Computed values

When K2TaNbO6 [Pm] (-3% equibiaxial strain in (001)) is calculated with PBEsol (remark: doubtful), the average electron effective mass is 0.40 m_0.